r²SCAN ΔSCF on r²SCAN+rVV10 geometries run on adsorbate-free cubic-phase TaN(100) with structural distortion, surface Ta atom (bonded to 5 N, and to O of the adsorbate; 0.3 Å below the adsorbate-free surface's top heavy atom) beside reacted MoOCl4 (split into Cl4Mo (on N and Ta) and O (on Ta)), coverage = 0.65/nm2 (remark: its lab check passed, but had no case like this; the thin slab distorts; the surface is metastable, as it has a lower form; the slab is probably too thin, so it may be 0.4 eV off; other products may be lower) finished: Ta 4f7/2 binding energy shift relative to the substrate peak = 0.85 eV, initial-state component of the Ta 4f7/2 binding energy shift with respect to the substrate line = 0.52 eV, relaxation contribution to the Ta 4f7/2 chemical shift with respect to the substrate peak = 0.33 eV